brucite (MgO$_{2}$H$_{2}$) by PET-OMATPES (a learned potential that was trained on r2SCAN), at its own relaxed structure and not DFT's → E$_{f}$ -1.86 eV/atom; vs experiment: formation enthalpy = -924.5 kJ/mol (brucite, 298 K, calorimetry)